Simulation summary

Crystal; Symmetry; measured; Functional; Result
Sc5P4O; #79; -; r2SCAN meta-GGA; "reflectance (450 nm) 38 %; reflectance (550 nm) 37 %; reflectance (633 nm) 37 %; reflectance (650 nm) 37 %"
Mg2AlSn intermetallic; #11; -; r2SCAN meta-GGA; "field gradient Vzz (Al) -0.88 ×10²¹ V/m²; field gradient's asymmetry (Al) 0.53; quadrupole coupling size (Al) 3.11 MHz; highest NQR line (Al) 0.890 MHz; field gradient Vzz (Sn) 5.28 ×10²¹ V/m²; field gradient's asymmetry (Sn) 0.85"
Sr2SiO4; #11; Sr2SiO4 (phase not stated): density 4.5 g/cm³; r2SCAN meta-GGA; density 4.43 g/cm³
bismuth platinum oxide Bi2PtO4; #130; -; r2SCAN meta-GGA; "electrons per atom (filled shells, Bi 6s) 1.7; band centre from the Fermi level (filled shells, Bi 6s) -11.13 eV; electrons per atom (filled shells, Bi 6p) 1.4; band centre from the Fermi level (filled shells, Bi 6p) -6.02 eV; electrons per atom (filled shells, Pt 5d) 8.3; band centre from the Fermi level (filled shells, Pt 5d) -3.62 eV"
C36H20F8N4O8; P-1; -; r2SCAN+rVV10; "mean Bader basin volume (C) 9.1 Å³; mean Bader basin volume (H) 4.8 Å³; mean Bader basin volume (O) 17.7 Å³; mean Bader basin volume (N) 13.9 Å³; mean Bader basin volume (F) 14.8 Å³"
iron aluminum germanide Fe4AlGe; #26; -; r2SCAN meta-GGA; formation energy -0.10 eV per atom
BaSrIn intermetallic; #62; -; r2SCAN meta-GGA; "interband ε2 (3 eV) 7.5; interband ε2 (5 eV) 4.1"
ZrNb4Mo5 intermetallic; #123; -; r2SCAN meta-GGA; states at the Fermi level 0.77 per eV per atom